Calculated properties

## NbHfCN (space group R3m)
PBEsol results
density of states within about 0.4 eV of the Fermi level: 0.313 states/eV per atom

## MoAsI (space group P63mc), neutral I-on-Mo antisite, 24-atom cell, from the pure elements
LDA results
remark: doubtful: it includes the strain energy of another functional's geometry
formation energy: 1.34 eV

## (11-20) AlGaNP surface (space group R3m), slab thickness = 5.3 Å
PBE+D3(BJ) results
ionization potential: 5.26 eV

## SnHfSi2O8 (space group I-4m2)
LAK results
hole mass (harmonic mean over directions): 2.268 m_e

## (001) C54-titanium disilicide surface, slab thickness = 4.3 Å
revPBE results
density of states within about 0.2 eV of the Fermi level: 0.764 states/eV per atom

## Zn2CdMg3S6 (space group C2)
r2SCAN results
calculated band gap: 3.04 eV

## (100) lithium aluminum bromide surface (space group Cmmm), slab thickness = 16.8 Å
PBEsol results
surface energy: 0.44 J/m²

## Ni2Al5 (space group P63/mmc), Pt substituting for Ni (9-fold site), 1 in 8
LDA results
density of states within about 0.4 eV of the Fermi level: 0.334 states/eV per atom

## Ge2SiN4 (space group I-42d), vanadium dopant on a Si site, substituted fraction x = 1/4
LDA results
net spin moment of the cell: 1 μB
largest spin moment on one atom: 1.012 μB

## VZrTe3S5 (space group P1)
TPSS results
density of states within about 0.4 eV of the Fermi level: 0.351 states/eV per atom

## Cd2PCl (space group R3m), neutral Cl vacancy, 28-atom cell
PBEsol results
mean outward shift of the defect site's first shell of neighbours: -0.579 Å
largest shift of a host atom: 0.842 Å

## SnSi2Ge3 (space group Imm2)
HSE06 results
calculated smallest direct gap: 1.147 eV

## wurtzite AlP (space group P63mc), (11-20) surface, 3.9 Å film
LDA results
electron affinity: 3.79 eV

## hexagonal LaCl3 (space group P63/m), (0001) surface, 6.5 Å film
r²SCAN+D4 results
electron affinity: 2.84 eV

## Al, (0001) film, about 7 Å thick, with Co for the outermost Al
PBEsol results
spin polarisation near the Fermi level: -64.84 %

## InScN2 (space group Pmn2_1), C dopant on a N site (C_N) (next to 1 In and 3 Sc), substituted fraction x = 1/16
AM05 results
remark: doubtful: it includes the strain energy of another functional's geometry
substitution energy: 4.62 eV

## W4Ti (space group C2/m)
r2SCAN results
density of states within about 0.2 eV of the Fermi level: 0.607 states/eV per atom

## (11-20) Sn3CGe2 surface (space group P3m1), slab thickness = 4.1 Å
r2SCAN results
electron affinity: 4.11 eV

## B2 cobalt monoaluminide (space group Pm-3m)
PBEsol results
volume: 11.2 Å³ per atom

## Ti2AlCu (space group P4/mmm)
PBEsol results
lattice constant a: 2.792 Å
lattice constant c: 7.554 Å

## Ta4W2CN5 (space group Pm)
PBE results
mean distance from W to its 3 nearest neighbours: 2.082 Å

## (11-20) ZnCdSeTe surface (space group P3m1), slab thickness = 6.5 Å
PBE results
surface energy: 0.23 J/m²

## Pb2Bi2Te5 (space group Cm)
PBE results
remark: doubtful: it includes the strain energy of another functional's geometry
formation energy: -0.28 eV per atom
measured: Pb2Bi2Te5 (P-3m1): formation enthalpy -225 kJ/mol

## Ni2Sc (space group Fd-3m), neutral Sc vacancy (V_Sc), 24-atom cell, Ni-rich growth conditions
LDA results
remark: doubtful: it includes the strain energy of another functional's geometry
formation energy: 0.75 eV